DFT results

a-SiO2 slab with 4.1 surface OH per nm², reaction [C2H3O2]* + HfCp(NMe2)3 → NMe2* + [C2H3O2]Hf(C5H5)(NMe2)2 (HfCp(NMe2)3 = (cyclopentadienyl)tris(dimethylamido)hafnium) at a full inhibitor layer of acetic acid (bound by AcOH + OH* → C2H3O2* + H2O; 3.4 per nm²), lateral cell area: 1.45 nm² by r²SCAN+rVV10 (remark: an unconfirmed saddle; one patch of a glass that a learned potential made; the slab has a lower form) → Bader charge of the reacting Si atom at the transition state 3.27 e, Bader charge of the reacting O atom at the transition state -1.32 e, Bader charge of the reacting Hf atom at the transition state 2.42 e, Bader charge of the reacting N atom at the transition state -1.46 e